Simulation summary

magnesium oxide [No. 225], pair made of Ga incorporated on the Mg sublattice and Na incorporated on the Mg sublattice (GaMg–NaMg), charge -1, spin 1/2, about C2v symmetry, nucleus: Mg with 6 O at 2.05 to 2.11 Å, 4.24 Å from the atom with the most spin, mean of 2 alike | DD-PBE0 on HSE06 geometries (remark: this charge is never the stable one; the isotropic part lacks core polarization) | A_iso(²⁵Mg) -6.52 MHz | b(²⁵Mg) = (A∥ − a)/2 -0.33 MHz